{"formula": "Sr2SnSe4", "sg": "Ama2", "case": "(010) slab", "xc": "r²SCAN+rVV10", "surface energy σ [J/m^2]": 0.52}
{"formula": "thiospinel MgCr2S4", "case": "(311) slab", "xc": "r²SCAN", "remark": "may be polar", "surface energy σ [J/m^2]": 0.96}
{"formula": "SrCeIr4Ge4", "sg": "P4/mmm", "case": "(103) slab", "xc": "r²SCAN", "surface energy σ [J/m^2]": 1.18}
{"formula": "KInSe2", "sg": "I-42d", "case": "(102) slab", "xc": "r²SCAN", "surface energy σ [J/m^2]": 0.37}